Simulation summary

| formula | case | theory | remark | minimum Cl(molecule)–Si(surface) distance [Å] | minimum Cl(molecule)–H(surface) distance [Å] | adsorption-induced elongation of the molecule's longest-stretched Mo-Cl bond [%] | Bader net charge of the adsorbate [e] |
|---|---|---|---|---|---|---|---|
| β-Si<sub>3</sub>N<sub>4</sub>(0001) surface terminated with 6.0 Si-H and 6.0 NH groups per nm² | MoCl5 adsorbed, simulation cell cross-section 1.50 nm² | r2SCAN+rVV10 | includes a rearrangement of the surface; the adsorbed molecule has a nearly broken bond | 2.13 | 2.16 | 20 | -1.65 |